First-principles data

[HSE06 ΔSCF on r²SCAN geometries] diamond cubic Si (Fd-3m), Pt on Si's site next to interstitial F, charge -1, atom: Si with 3 Si at 2.25 to 2.31 Å and 1 Pt at 2.41 Å, bonded to the defect's own Si (remark: such values missed their lab check; one k-point can split like atoms by about 0.3 eV; the frozen core may make Si's shifts 10 to 20% too large): Si 2p binding energy shift with respect to the pristine bulk = -1.06 eV
[LAK on r²SCAN geometries] amorphous oxide of In and Zn in the atomic ratio 1:3, In atom (bonded to 6 O; 3.68 Å from the defect) at an O vacancy holding one H (charge +1; as H on metal; the missing O was bonded to 2 In and 2 Zn; nearest metals Zn at 1.8 Å, In at 2.2 Å, In at 2.4 Å, Zn at 2.6 Å and Zn at 3.0 Å) (remark: such values missed their lab check, which had only other elements; a learned potential made the glass): ¹¹⁵In quadrupolar coupling constant C_Q = 112 MHz
[r2SCAN] VC (Fm-3m, no. 225), hydrogen trapped by the vanadium vacancy, 5 V neighboring H, with off-lattice displacement of host C (remark: run without spin, though r2SCAN would give the crystal moments; rough, from a coarse k-mesh): relaxation volume ΔV_rel = -0.3 Å³
[r²SCAN+rVV10] wurtzite AlN with Li on 2.08% of the cation sites and Si on 4.17% of the cation sites, stress-free, one quasi-random Al45Si2LiN48 cell (remark: this method missed its lab check): electromechanical coupling coefficient k_t² = 7.0 %
[r²SCAN+rVV10] atomic H adsorbed on β-Si3N4(0001) with 6.0 F and 6.0 NH per nm², areal density of adsorbates: 0.67 nm⁻²: adsorbate net charge from Bader analysis = 0.02 e, adsorbate-induced shift of the vacuum level = 0.00 eV, adsorbate magnetic moment, Hirshfeld spin analysis, magnitude = 0.84 Bohr magnetons
[LAK on r²SCAN geometries] a-InGaZnO (In:Ga:Zn = 1:4:1), Zn atom (bonded to 5 O at 1.92 to 2.25 Å), defect-free, melt-quenched sample 2 (remark: such values missed their lab check; a learned potential made the glass; the sign means little, as η is near 1): C_Q (e²qQ/h) of ⁶⁷Zn = 12.2 MHz
[r²SCAN+rVV10] brookite cell of 8 TiO₂ units with tellurium on 3 of its titanium sites, single SQS, relaxed to zero stress (remark: this method missed its lab check; these methods wrongly put other TiO2 phases below rutile; the brookite cell's phonons weren't tested): ΔE vs. rutile = -112.8 meV per formula unit
[r²SCAN+rVV10] hydroxylated (-111) surface of monoclinic HfO₂ with 2.3 terminal and 2.3 bridging OH groups per nm², C atom (in C4H10O3P; bonded to 3 H and C) of reacted BuPO3H2 (split into C4H10O3P (on Hf) and H (on O)), adsorbed at an areal density of 0.76/nm² (remark: other products may be lower): bonded C–H distance = 1.09 Å, internuclear distance of the carbon-carbon bond = 1.52 Å, perpendicular height above the outermost heavy atom of the adsorbate-free substrate = 3.4 Å
[r²SCAN+rVV10//rev-vdW-DF2] bond scission in CH₂CHC* yielding CHCHC* + H* on Si-terminated HfSi(210) (axes chosen so that b < c < a) (remark: the same calculation in rev-vdW-DF2 missed its lab check): forward barrier Ea,fwd, referenced to the adsorbed reactant = 1.08 eV
[r²SCAN + T-matrix and Boltzmann transport] α-Al2O3 (R-3c), Br on O's site, charge +1, no free-carrier scattering, 1e20 defects/cm³, 300 K, relaxation-time approximation (remark: this method missed its lab check on dopants that give free carriers; the defect's scattering is probably a little low): phonon frequency at 50% thermal conductivity accumulation = 4.1 THz, phonon MFP at 50% thermal conductivity accumulation = 49 nm
[r²SCAN+rVV10] clean Si(001)-(2×1) apart from the reaction site, reaction I* + H* → HI(g) (recombinative desorption) at the two atoms of one dimer (Si-I and Ge-H), cell cross-section 2.36 nm² parallel to the surface (remark: not checked against measurements): energy change of reaction, final state = separated products = 2.59 eV
[harmonic transition-state theory on r²SCAN+rVV10//rev-vdW-DF2] surface reaction SiCl₃I* → SiCl₃* + I* on the Si-terminated IrSi(011) surface (axes b < a < c) (remark: the same calculation in rev-vdW-DF2 missed its lab check on barriers): log10 of the forward rate constant in s⁻¹ at 200 °C = 8.3, log10 of the forward rate constant in s⁻¹ at 300 °C = 9.1, log10 of the forward rate constant in s⁻¹ at 400 °C = 9.6, log₁₀(k_−1/s⁻¹), reverse step, per site with θ = 1 for each reacting adsorbate, T = 300 °C = -8.0, log₁₀ of the surface reaction probability per collision from the gas phase at 300 °C = -1.9
[PBEsol] coherently strained Co on Ir(111) (remark: the same calculation in r2SCAN+rVV10 missed its lab check on wetting): differential formation energy per atom of monolayer 1, unstrained bulk metal reference (wetting if negative) = 0.22 eV, layer 2 addition energy per atom, relative to the equilibrium bulk metal = 0.06 eV, layer 3 addition energy per atom, relative to the equilibrium bulk metal = 0.31 eV, areal energy cost of depositing the first monolayer from the bulk metal (negative if favorable) = 0.56 J/m², mean adatom binding energy in the first ML, gas-phase atom reference (positive = bound) = 5.60 eV, burial energy per atom of the first monolayer, below the substrate's top layer = -0.23 eV
[RPBE-D3//r²SCAN+rVV10] ZnCl2 adsorbed on bare wurtzite ZnO(10-10), coverage 0.75 per nm², intact (remark: not checked against measurements): Ead (negative values indicate attraction to the surface) = -2.47 eV
[PBEsol + non-self-consistent spin-orbit coupling on rescaled r²SCAN geometries] MoP (P-6m2, no. 187), free-standing [2-1-10] NW (diameter 1.58 nm), periodic Mo₂₂P₂₂ cell of 44 atoms, current parallel to the wire, at 300 K (remark: not checked against measurements; functionals differ widely on its moments; the k-mesh may miscount a channel): ballistic conductance at -0.2 eV relative to the Fermi level = 9.69 G₀, ballistic conductance at -0.1 eV relative to the Fermi level = 9.77 G₀, ballistic conductance at +0.1 eV relative to the Fermi level = 12.0 G₀, ballistic conductance at +0.2 eV relative to the Fermi level = 10.3 G₀
[r²SCAN+rVV10] OH-terminated β-Ga₂O₃(010) (5.8 terminal and 5.8 bridging groups per nm²) with 0.7 HF adsorbed per nm², simulation cell with a 1.37 nm² cross-section parallel to the surface (remark: from a provisional projection): mean F-Ga ICOHP for added F bonded to 1 Ga = -5.92 eV, ICOBI_avg (F–Ga) for added F with 1 F–Ga bonds = 0.51
[PBE0-D3(BJ)//ωB97X-D3(BJ)] gaseous Mo(CO), name: carbonylmolybdenum (remark: not checked against measurements; not a one-electron transition, so may not be a spectrum's first strong band): vertical EA = 0.74 eV
[r²SCAN+rVV10] CH₂-bridged OSG (SiCOH) with CH₂ at 25% of the bridging sites (modeled as Si₃₂C₁₆O₄₈H₃₂), reaction Si-O + HBr → Si-Br + H-O of one molecule with one Si-O bond, representative scissile bond of 1.62 Å, attacked Si center 4-fold coordinated by O, departing O 2-fold by Si with a bond angle of 136° (remark: the glass is a bond-switching model; the attacked bond doesn't fully break): calculated transition-state band gap at Γ = 4.78 eV, calculated band gap Eg of the simulation cell (Γ point, product) = 5.08 eV
[PBEsol ΔSCF on r²SCAN+rVV10 geometries] amorphous InGaZnO₄ bearing 6.9 OH groups per square nanometer, F atom (bonded to In of the surface; F-surface In 2.15 Å) of reacted ClF3 (split into ClF2O (with O from the slab, on In) and F (on In)), adsorbed at an areal density of 0.86/nm² (remark: its lab check passed, but had no case like this; one small patch, and a learned potential made the glass; the surface is metastable, as it has a lower form; other products may be lower): F 1s XPS peak position on a binding-energy scale zeroed at the adsorbate-free surface's vacuum level and calibrated with one measured line = 688.27 eV
[HSE06 on r²SCAN geometries] amorphous In-Ga-Zn oxide (In:Ga:Zn = 1:3:2), Zn atom (bonded to 4 O; 3.65 Å from the defect) at an O vacancy holding one H (charge -1; as H on metal; the missing O was bonded to 3 Ga; nearest metals Ga at 1.6 Å, Ga at 1.8 Å, Ga at 2.1 Å, Ga at 3.4 Å and Ga at 3.6 Å) (remark: such values missed their lab check; a learned potential made the glass; metals trap two of the electrons, and in HSE06 such forms are almost never as stable as charge +1): C_Q (e²qQ/h) of ⁶⁷Zn = 19.7 MHz
[transition-state theory on optB88-vdW//r²SCAN+rVV10] bare W(110), reaction WOCl4 → WOCl3* + Cl* at a full inhibitor layer of butanethiol (bound by BuSH → C4H9* + S* + ½ H2; 2.7 per nm²), less one molecule per cell,, 1.48 nm² cell, gas at 10 Pa (remark: not checked against measurements; an unconfirmed saddle; with estimated vibrations): log10 of the rate constant from the adsorbed state in s⁻¹ at 400 °C = 12.5
[r²SCAN-D4//ωB97X-D3(BJ)] the gas-phase dissociative ionization e⁻ + GaMe(OSiH3) → GaMe⁺ + SiH3O + 2 e⁻ (remark: not checked against measurements): thermodynamic threshold energy at 0 K = 10.93 eV
[r²SCAN ΔSCF on r²SCAN+rVV10 geometries] clean (110)-oriented RuAl surface, Cl atom (bonded to B) of intact adsorbed BCl3, adsorbed at an areal density of 1.00/nm² (remark: not checked against measurements; at best metastable, as a reacted form is lower; a charge-transfer final state, so the main line may lie higher): Cl 2p3/2 binding energy shift relative to Cl bonded to B in gas-phase BCl₃ (work function of the adsorbate-free surface added) = -1.37 eV, core-hole screening part of the Cl 2p3/2 CLS relative to Cl bonded to B in an isolated BCl₃ molecule, with the pre-adsorption surface work function added to the binding energy = -2.31 eV
[LAK on r²SCAN geometries] a-InGaZnO (In:Ga:Zn = 5:1:6), In atom (neighbours O at 2.09, 2.19, 2.26 and 2.30 Å; nearest metal Zn at 2.90 Å; 1.79 Å from the defect) with the most spin in its sphere at an O vacancy holding one H (charge 0; as H on metal; the missing O was bonded to 2 In and 2 Zn; nearest metals In at 1.8 Å, In at 2.0 Å, In at 2.5 Å, Zn at 2.5 Å and Zn at 2.8 Å) (remark: a learned potential made the glass; it may ionize in a larger cell; this form is never the stable one in HSE06): site-projected s spin magnetisation (PAW sphere) = 0.089 electrons, np↑ − np↓ within the atomic PAW sphere = 0.064 electrons, d spin density integrated over the atom's PAW sphere = 0.008 electrons
[ωB97X-D3(BJ)] gaseous MoBr2, name: molybdenum dibromide: vibrational wavenumber in the harmonic approximation (mode 1 out of 3, lowest first) = 50 cm-1, vibrational wavenumber in the harmonic approximation (mode 2 out of 3, lowest first) = 259 cm-1, vibrational wavenumber in the harmonic approximation (mode 3 out of 3, lowest first) = 328 cm-1
[RPA@PBEsol//r²SCAN+rVV10] MoO₂Cl₂ on (1×1)-H/Ru(0001), H at fcc sites, molecular adsorbate, areal density 0.99 nm⁻² (remark: not checked against measurements): Ead (negative values indicate attraction to the surface) = -0.37 eV
[r²SCAN+rVV10//rev-vdW-DF2] bond-breaking step that turns adsorbed RhH(PF₃) into adsorbed Rh(PF₃) plus hydrogen adatom on Al/Rh-terminated RhAl(110) (remark: this method puts whole depositions too far uphill): ΔrE for separately adsorbed species = 0.25 eV
[r²SCAN+rVV10] tetragonal (P42/nmc) Hf0.5Zr0.5O2 with Sc on 6.25% of the cation sites, compensating vacancies on 1.56% of the O sites and uncompensated vacancies on 3.12% of the O sites, stress-free, one quasi-random Hf15Zr15Sc2O61 cell (remark: not checked against measurements; the tetragonal cell is distorted, and is tetragonal only on average): polycrystalline bulk modulus in the Hill approximation = 193 GPa, GH = 72 GPa
[r²SCAN+rVV10] anatase polymorph of TiO₂ with substitution of 2 Ti by Al and 2 O by Cl in every 8 formula units, space group P-1, lowest-energy configuration sampled, fully relaxed at zero pressure (remark: not checked against measurements): ⟨Al–X⟩ bond length = 1.838 Å, CN_eff(Al) = 4.1, ⟨Ti–X⟩ bond length = 1.910 Å, CN_eff(Ti) = 5.2
[BEEF-vdW on rescaled rev-vdW-DF2 geometries] Si/Ti-terminated C54-TiSi₂(131) with one Si atom 0.5 Å below the surface replaced by Pt, indexed with a < b < c (remark: the same calculation in rev-vdW-DF2 missed its lab check on pure metals): E_f(Pt_Si) with respect to solid Pt and Si = -0.50 eV, segregation energy ΔE_seg referenced to a like site 4.6 Å beneath the surface (negative values favour this site) = -1.37 eV
[TASK on r²SCAN geometries] InGaZnO4 (R3m) with Sn on 4% of the In sites (4.9×10²⁰ cm⁻³), crystal with Ga and Zn in separate layers, periodic array of neutral dopants, at the undoped r2SCAN lattice, no spin-orbit coupling (remark: not checked against measurements): Fermi level position above the CBM = 0.707 eV
[PBEsol] TaAl₃ (I4/mmm, no. 139), D022 structure, in tension along [110], other stresses relaxed: true axial stress σt under 1% tensile strain = 2.94 GPa, true axial stress σt under 2.5% tensile strain = 6.87 GPa, true axial stress σt under 5% tensile strain = 12.2 GPa, true axial stress σt under 7.5% tensile strain = 16.4 GPa, true axial stress σt under 10% tensile strain = 19.5 GPa, true axial stress σt under 12.5% tensile strain = 21.8 GPa